bare rutile SnO2(110), ordered monolayer of the thiol C12H26S (R-SH → RS* + H*, R = dodecyl, H* on a surface anion) by r2SCAN+rVV10 on rev-vdW-DF2 geometries (remark: this kind of calculation missed its lab check; sensitive to the slab's thickness; at one density or more, the slab's gap closes, so charge may pass between its sides) → most stable coverage by energy per molecule (among 2.33, 3.11 and 4.66) 2.33 molecules/nm²
a free-standing (-111) film of 5 cation layers cut from monoclinic (P21/c) HfO2, at -1.5% biaxial strain, bare by one-shot HSE06 on r2SCAN+rVV10 orbitals and geometries (remark: this method missed its lab check; the k-mesh can miss a band edge) → ionisation energy I from bulk Ev (mean of top and bottom faces) 8.18 eV
gaseous TiCp(OH)3 by PBE0-D3(BJ) → permanent dipole moment 1.89 D, HOMO energy level -7.24 eV, computed energy difference between the LUMO and the HOMO 6.22 eV, ZPE 326.1 kJ/mol, S° at T = 298 K 422 J/(mol K), harmonic wavenumber of the strongest infrared band 3966 cm⁻¹
the reaction Mo(N(CH3)2)4* → Mo(CH3NCH2)(N(CH3)2)3* + H* on Mo/N-terminated β-Mo2N(001) by r2SCAN+rVV10//rev-vdW-DF2 (remark: the same calculation in rev-vdW-DF2 missed its lab check; may include the slab's own magnetism) → forward activation barrier from the adsorbed reactant 0.69 eV, TS energy vs. gas-phase reactant -4.18 eV
a-SiO₂ (4.1 OH/nm²), reaction O-H* + Ru(acac)2(CO)2 → O-Ru(acac)(CO)2* + Hacac (Ru(acac)2(CO)2 = bis(acetylacetonato)dicarbonylruthenium), 1.45 nm² cell by optB88-vdW//r2SCAN+rVV10 (remark: not checked against measurements; one patch of a glass that a learned potential made; the slab has a lower form) → ΔE, separated reactants → adsorbed products -1.23 eV, energy of the separated products relative to the separated reactants 0.85 eV, E(separated products) − E(separated reactants), with the surface annealed 0.57 eV, E_des of the gaseous product 2.08 eV
Ru_2 cluster on 1L-MoS₂, unreacted with the surface by PBEsol (remark: the same calculation in r2SCAN+rVV10 missed its lab check; a much lower form may have been missed; rests on an intact structure that is metastable against reacting with the surface) → energy of the heaped or upright form less the flat-lying form 2.51 eV
α-aluminum(III) oxide, C_{Al}–N_{O} center, charge -1, spin 1/2, about C1 symmetry, nucleus: O with 1 C at 1.44 Å and 3 Al at 1.95 to 2.12 Å, 1.44 Å from the atom with the most spin by r2SCAN on HSE06 geometries (remark: this charge is never the stable one) → ¹⁷O quadrupole coupling constant -8.56 MHz, site spin magnetisation (Voronoi-cell integration) 0.051 electrons
Si-terminated Mo₃Si(110) with one Mo atom 4.1 Å below the surface replaced by Cu by rev-vdW-DF2 → Cu height above the topmost atoms of the clean surface -4.13 angstrom, Cu offset from the lattice site 0.07 angstrom, Cu–Mo NN distance 2.47 angstrom, Cu–Si NN distance 2.66 angstrom, Bader charge of the copper atom -0.10 e, maximum host-atom displacement 0.06 angstrom
non-crystalline In₂O₃, O atom (bonded to 3 In; 2.56 Å from the defect) at interstitial H (charge +1; as a hydroxyl; nearest metals In at 2.6 Å, In at 2.6 Å, In at 2.8 Å, In at 2.8 Å and In at 3.5 Å) by HSE06 on r2SCAN geometries (remark: such values missed their lab check; a learned potential made the glass) → nuclear quadrupole coupling constant C_Q of ¹⁷O 4.81 MHz
one Mo adatom on strained Cu(100) (εxx = εyy = +3%) by transition-state theory on RPBE with r2SCAN+rVV10's prefactor (remark: not checked against measurements; the prefactor is assumed, and may be tenfold off) → rate per path of the adatom exchange mechanism with a surface-layer atom at 25 °C 250000 s⁻¹, rate per path of the adatom exchange mechanism with a surface-layer atom at 100 °C 6.6e+06 s⁻¹, rate per path of the adatom exchange mechanism with a surface-layer atom at 250 °C 2.7e+08 s⁻¹, rate per path of the adatom exchange mechanism with a surface-layer atom at 400 °C 2.1e+09 s⁻¹
N occupying the oxygen site in a-InGaZnO₄ by r2SCAN (remark: a learned potential made the glass; not checked against measurements, and a related check on crystals missed) → standard deviation across sites of the reaction energy ΔE for V_O (q = 0) + ½N₂ → filled vacancy (q = -1) at EF = E_CBM 0.41 eV, standard deviation across sites of the reaction energy ΔE for V_O (q = +2) + ½N₂ → filled vacancy (q = -1) at EF = E_CBM 0.65 eV
aqueous cleavage of the Si-Si bond of SiH2(OH)-SiH2CH3 (a cluster model of carbon-doped silicon) by OH⁻, 3 further explicit waters, etchant at 1 mol/L, associative path by LC-ωPBE-D3(BJ)/SMD//B3LYP-D4 (remark: this method missed its lab check) → ΔG‡ at 25 °C (maximum rise in G from the reactants or any prior minimum) 76.9 kJ/mol, log10 of the per-bond transition state theory rate in s⁻¹ at 25 °C in 1 M etchant -0.7
CH₃OH* -> CH₃O* + H* on RhSi(011) with the MnP structure, Si-terminated, in the b < a < c setting by r2SCAN+rVV10//rev-vdW-DF2 (remark: the same calculation in rev-vdW-DF2 missed its lab check) → forward activation barrier from the adsorbed reactant 0.30 eV, TS energy vs. gas-phase reactant -0.74 eV
amorphous In-Ga-Zn-O (In:Ga:Zn = 3:2:1), O atom (bonded to 2 In, 1 Ga and 1 Zn; 2.43 Å from the defect) at an O vacancy holding one H (charge -1; as H on metal; the missing O was bonded to 2 In and 2 Ga; nearest metals In at 2.0 Å, In at 2.3 Å, Ga at 2.3 Å, Ga at 2.3 Å and In at 2.9 Å) by r2SCAN (remark: such values missed their lab check; a learned potential made the glass; it may ionize in a larger cell; metals trap two of the electrons, and in HSE06 such forms are almost never as stable as charge +1) → nuclear quadrupole coupling constant C_Q of ¹⁷O -3.07 MHz, asymmetry parameter η of the electric field gradient tensor 0.42
the reaction SiF2I2* → SiFI2* + F* on Si-terminated C49-TiSi2(021) (axes a < c < b) by harmonic transition-state theory on RPBE//rev-vdW-DF2 (remark: the path may rise further; only an estimate, as no saddle converged; the reactant is unbound in this method, so this means little) → log10(k1/s⁻¹), forward step, T = 200 °C 3.7, log10(k1/s⁻¹), forward step, T = 300 °C 5.2, log10(k1/s⁻¹), forward step, T = 400 °C 6.3
bare ruthenium(0001), reaction SiH2(NEt2)2 → SiH(NEt2)2* + H* (SiH2(NEt2)2 = bis(diethylamino)silane) at a full inhibitor layer of (dimethylamino)trimethylsilane (bound by SiMe3(NMe2) → SiC5H14N* + ½ H2; 1.9 per nm²), less one molecule per cell,, 1.57 nm² cell, gas at 10 Pa by transition-state theory on optB88-vdW//r2SCAN+rVV10 (remark: not checked against measurements; the inhibitors move aside, over an unknown barrier; with estimated vibrations) → Arrhenius activation energy for reaction from the adsorbed state (250 °C) 0.03 eV, log10 of the forward rate constant from the adsorbed state (s⁻¹) at 250 °C 12.8, log10(k_rev/s⁻¹) at 250 °C 11.9, log10 of the reactive uptake coefficient at 250 °C 0.0
gaseous SiMe2(iBu)⁺, singlet, cation of: isobutyldimethylsilicon by ωB97X-D3(BJ) → stockholder (Hirshfeld) charge on Si 0.62 e, Hirshfeld charge per methyl ligand 0.07 e, Hirshfeld charge on the isobutyl ligand 0.25 e
bare Co(0001), tetrakis(dimethylamido)molybdenum adsorbed, 0.84 nm² cell by optB88-vdW//r2SCAN+rVV10 (remark: not checked against measurements; crowded by its periodic images) → non-dissociative adsorption energy (negative if bound) -2.70 eV
amorphous gallium-zinc oxide (2:1 Ga:Zn), Ga atom (bonded to 4 O; 3.62 Å from the defect) at an O vacancy holding one H (charge -1; as H on metal; the missing O was bonded to 2 Ga and 1 Zn; nearest metals Ga at 1.4 Å, Zn at 1.5 Å, Ga at 2.1 Å, Zn at 3.1 Å and Ga at 3.3 Å) by r2SCAN (remark: not checked against measurements; a learned potential made the glass; metals trap two of the electrons, and in HSE06 such forms are almost never as stable as charge +1; without the cell's charged background, about 0.2 eV higher per unit of positive charge; with the core hole its sign may differ) → initial-state Ga 1s core-level shift (CLS) from the mean Ga binding energy in the defect-free film -0.16 eV, initial-state gallium 1s core-electron binding energy minus that of the same atom without the defect 0.04 eV
cubic ruthenium monoaluminide (RuAl) (space group Pm-3m), step along [010] on the Al-terminated (100) surface, unreconstructed, one layer high, from the vicinal (301) surface with terraces 8.9 Å wide, lowest-energy edge termination in PBEsol at midway chemical potentials, whose least coordinated atom is Al with 6 neighbours, with 0.5 more Al atoms per period than the crystal and its terraces would have, for the Ru atom with 12 neighbours within 3.09 Å by PBEsol → z − z_bulk (z along the outward normal of the vicinal surface) 0.09 angstrom, mean signed deviation of bond lengths from their bulk values -0.4 %, centre of the occupied d band (εd − EF) -2.48 eV
diamond cubic Si (space group Fd-3m), interstitial Cu, charge +1, no free-carrier scattering by HSE06 (partly with r2SCAN force constants) + T-matrix and Boltzmann transport (remark: the same calculation in r2SCAN missed its lab check on dopants that give free carriers) → phonon thermal conductivity at 300 K and a defect density of 1 × 10¹⁷ cm⁻³ 173 W/(m·K), lattice thermal conductivity (LTC) with 1 × 10^18 defects/cm^3 at T = 300 K 167 W/(m·K), phonon contribution to the thermal conductivity at 300 K with 1 × 10¹⁹ defects per cm³ 145 W/(m·K), phononic thermal conductivity at 300 K with 1 × 10²⁰ defects per cubic centimeter 86.0 W/(m·K), phonon thermal conductivity at 300 K and a defect density of 1 × 10²¹ cm⁻³ 31.8 W/(m·K)
gas-phase dissociative electron attachment e⁻ + SiF3(OSiMe3) → SiF2(OSiMe3)⁻ + F by ωB97M-V//ωB97X-D3(BJ) (remark: not checked against measurements) → Eth (thermochemical, 0 K) 4.86 eV
gas-phase dissociative electron attachment e⁻ + Ga(acac) → Ga + acac⁻, acac: acetylacetonato by PBE0-D3(BJ)//ωB97X-D3(BJ) (remark: not checked against measurements) → Eth (thermochemical, 0 K) 1.56 eV
Tl substituting for Au at the Σ7 (321)[-111] symmetric tilt grain boundary in fcc Au, one Tl atom per 0.32 nm² of boundary, pulled along its normal at 0 K with the lateral lattice held, 44-site bicrystal 5.1 Å across at its narrowest with boundaries 12 Å apart, strain counted from the clean bicrystal's length, tension positive by PBEsol (remark: a rearranged structure's, as it has already given way in part) → axial stress at an applied strain of 9% 5.9 GPa, axial stress at an applied strain of 12% 7.8 GPa, axial stress at an applied strain of 12.75% 8.2 GPa, axial stress at an applied strain of 13.5% 6.7 GPa, axial stress at an applied strain of 15% 6.7 GPa